{"formula": "GaHgSbTe", "sg": "R3m", "xc": "r2SCAN", "lattice constant a [Å]": 4.451, "lattice parameter c [Å]": 22.32, "crystal density [g/cc]": 6.759, "average distance from each atom to its closest neighbor [Å]": 2.684, "average distance from Sb to its 4 nearest neighbors [Å]": 2.705}
{"formula": "AgSb3", "sg": "R-3m", "xc": "HSE06", "enthalpy of formation [eV atom⁻¹]": 0.13}
{"formula": "TaNb2C2", "sg": "Immm", "xc": "PET-MAD-S 1.6 (machine-learned potential)", "remark": "without LO-TO splitting", "ω_max(Γ) [cm⁻¹]": 646}
{"formula": "InPSi", "sg": "R3m", "xc": "PET-MAD-S 1.6 (machine-learned potential)", "Voigt–Reuss–Hill shear modulus [GPa]": 37.12, "VRH Young's modulus [GPa]": 94.70, "single-crystal elastic constant C11 [GPa]": 120.2, "single-crystal elastic constant C12 [GPa]": 48.74, "single-crystal elastic constant C13 [GPa]": 35.69, "single-crystal elastic constant C33 [GPa]": 153.2}
{"formula": "CaGa2SiP4", "sg": "I-42m", "xc": "r2SCAN", "crystal density [g/cc]": 3.119, "average distance from each atom to its closest neighbor [Å]": 2.343, "lattice constant a [Å]": 5.888, "lattice parameter c [Å]": 10.18, "mean shortest distance from P to any other atom [Å]": 2.233}
{"formula": "Ag2HgS2Se2Sn", "sg": "Fmm2", "xc": "HSE12s", "calculated energy gap [eV]": 0.75}
{"formula": "MnNbPt2", "sg": "P4/mmm", "xc": "HSE06", "bulk elastic modulus [GPa]": 190}
{"formula": "AsB4N2P", "sg": "R3m", "case": "uniaxial [11-20] strain of +0.8%", "xc": "r2SCAN", "calculated energy gap [eV]": 0.22}